First-principles data

Te on the Br site in monoclinic CuH6N2Br (No. 15) (25% Te doping) was studied in r2SCAN+D3(BJ), where its lattice constant a equals 6.269 Å, its lattice constant b equals 13.10 Å, its lattice constant c equals 5.971 Å, its mean distance from the doped site to its 6 nearest neighbours equals 2.671 Å and its change in volume per atom equals -0.281 %.
Within SCAN+rVV10, Cs2PdH6 (Fm-3m) is found to have a calculated band gap of 3.66 eV.
Within MS1, the tetragonal LaNi2Si2(100) surface (No. 129) (8.1 Å slab) is found to have a density of states within about 0.2 eV of the Fermi level of 0.404 states/eV per atom.
Within DFT-r2SCAN, Lu on the Y site in AlB2-type YB2 (substituted fraction x = 1/8) is found to have a lattice constant a of 3.291 Å, a lattice constant c of 3.846 Å, a mean distance from the doped site to its 12 nearest neighbours of 2.684 Å and a change in volume per atom of -0.969 %.
the tetragonal Cs3H2F(100) surface (No. 139) (8.7 Å slab) was studied in DFT-HSE06, where its surface energy equals 0.20 J/m².
Within BEEF-vdW, Pb on the Sn site in tetragonal SrLa2Sn2 (No. 127) (substituted fraction x = 1/12) (remark: doubtful: it includes the strain energy of another functional's geometry) is found to have a substitution energy of 0.37 eV.
Within BEEF-vdW, monoclinic TaNb6C3N4 (No. 8) is found to have a density of states within about 0.4 eV of the Fermi level of 0.487 states/eV per atom.
A neutral Cu interstitial in In3GaTe2Se2 (Pm) (32-atom cell) was studied in HSE06+D3(BJ), where its calculated widest gap near the Fermi level equals 0.627 eV and its calculated gap between filled and empty levels equals 0.000 eV.
orthorhombic V2Pd3Au3 (No. 69) was studied in DFT-PBEsol (remark: doubtful: the cell and its end members may not have kept one structure), where its energy of mixing from VPd3 and VAu3 in the Pm-3m structure equals -20.04 meV/atom.
tetragonal CrCuAl (No. 129) was studied in DFT-PBEsol, where its volume equals 12.2 Å³ per atom.
Within r2SCAN+D4, a neutral P vacancy defect (site 3 of 3) in orthorhombic Ga5AlP3Sb3 (No. 25) (24 atoms per supercell) (remark: doubtful) is found to have a net spin moment of the cell of 0.500 μB and a largest spin moment on one atom of 0.051 μB.
Within HSE12, neutral As on the Al site (site 1 of 2) in orthorhombic Ga3Al4As7 (No. 44) (28 atoms per supercell) is found to have a calculated widest gap near the Fermi level of 0.797 eV and a calculated gap between filled and empty levels of 0.797 eV.
Within DFT-r2SCAN, monoclinic La3Al2Ge4 (No. 12) is found to have an energy of formation of -0.73 eV per atom.
Within PET-MAD-S 1.6 (machine-learned potential), Al on the Ga site in orthorhombic AuAg4Ga (No. 38) (substituted fraction x = 1/6) is found to have a substitution energy of -0.11 eV.
Within DFT (LDA), trigonal Ti3Pd4In2 (No. 164) is found to have a calculated band gap of 0.00 eV.
Within rev-vdW-DF2, LaPdGe2 (Cmcm) (remark: doubtful: it includes the strain energy of another functional's geometry) is found to have an energy of formation of -0.80 eV per atom.
A neutral Si vacancy defect (site 2 of 5) in monoclinic Sn2Si5 (No. 12) (tin-rich, 42 atoms/cell) was studied in r2SCAN+rVV10 (remark: doubtful: it includes the strain energy of another functional's geometry), where its defect formation energy equals 1.86 eV.
Within rev-vdW-DF2, a neutral Ge vacancy in Li4Sr3Ge2N6 (C2/m) (45-atom cell, from the pure elements) (remark: doubtful: it includes the strain energy of another functional's geometry) is found to have a defect formation energy of 6.94 eV.
In substituting for Pt in L12 TiPt3 (Pm-3m) (8.33% In) was studied in DFT-PBEsol, where its density of states within about 0.4 eV of the Fermi level equals 1.023 states/eV per atom.
rhombohedral Ni2AuIn4 (No. 166) was studied in HSE12s, where its density of states within about 0.2 eV of the Fermi level equals 0.360 states/eV per atom.
Neutral H at an interstitial site in monoclinic Pt3In (No. 12) (indium-rich, 32 atoms/cell) was studied in DFT-r2SCAN, where its defect formation energy equals 0.40 eV.
A (001) thin film of Ti5Ru6As (thickness ≈ 13 Å, indices referred to the ordered cell) was studied in PBEsol+DMFT, where its calculated band gap equals 0.00 eV.
Within r2SCAN+rVV10, Na2LiCoH6 (P-3m1) is found to have a mean electron mass of 0.71 electron masses.
A neutral Sc vacancy defect (next to 5 Hf, 2 Sc and 5 Zr) in triclinic Sc3Hf4Zr4 (No. 2) (44-atom cell, μi = μi(pure element)) was studied in DFT-r2SCAN, where its defect formation energy equals 2.17 eV.